Ti5Se4 (I4/m) by HSE06 (remark: doubtful: it includes the strain energy of another functional's geometry) => E<sub>f</sub> -1.16 eV per atom
Cd<sub>5</sub>Zn<sub>3</sub>Se<sub>6</sub>Te<sub>2</sub> (R3m, no. 160) by SG4 => calculated energy separation between the highest filled and lowest empty states 0.000 eV
Ni<sub>3</sub>C (R-3c, no. 167), C-site Si, 1 in 8 by MACE-MPA-0 (machine-learned potential) => substitution energy 0.43 eV
Ba2Ca2SbBiS (I4mm) by MACE-MPA-0 (machine-learned potential) => V/N 36.6 Å^3/atom